First-principles data

r²SCAN run on a-InGaZnO (In:Ga:Zn = 2:1:2), Ga atom (neighbours O at 1.81, 1.81 and 1.89 Å; nearest metal Zn at 3.01 Å; 1.77 Å from the defect) with the most spin in its sphere at an O vacancy (charge +1; the missing O was bonded to 1 In, 1 Ga and 1 Zn; nearest metals Ga at 1.8 Å, Zn at 1.9 Å, In at 2.4 Å, Zn at 3.3 Å and Zn at 3.4 Å) (remark: a learned potential made the glass; this form is never the stable one in HSE06) finished: net s spin on the atom (in its PAW sphere) = 0.039 electrons, net p spin on the atom (in its PAW sphere) = 0.067 electrons, net d spin on the atom (in its PAW sphere) = 0.015 electrons
PBEsol (partly with r²SCAN force constants) + T-matrix and Boltzmann transport run on cubic AlSb [F-43m], Si_Al defect, +1 charge state, excluding phonon scattering by free carriers (remark: the same calculation in r2SCAN missed its lab check on dopants that give free carriers; the defect's scattering is probably a little low) finished: lattice thermal conductivity at 300 K (1e17 defects/cm³) = 40.8 W/(m K), lattice thermal conductivity at 300 K (1e18 defects/cm³) = 40.7 W/(m K), lattice thermal conductivity at 300 K (1e19 defects/cm³) = 39.9 W/(m K), lattice thermal conductivity at 300 K (1e20 defects/cm³) = 34.6 W/(m K), lattice thermal conductivity at 300 K (1e21 defects/cm³) = 21.4 W/(m K)